Simulation summary

IrCo$_2$AgAl$_4$ (space group R$\bar{3}$m)
functional: DFT (PBEsol)
computed band gap: 0.0 eV